DFT results

MACE-MPA-0 (machine-learned potential) predicts that Co1 Zn13 (C2/m, No. 12) has a ΔH$_f$ of -0.05 eV atom⁻¹.
TPSS gives K2 O5 Sn2 (C2/m, No. 12) a ΔH$_f$ of -1.61 eV atom⁻¹.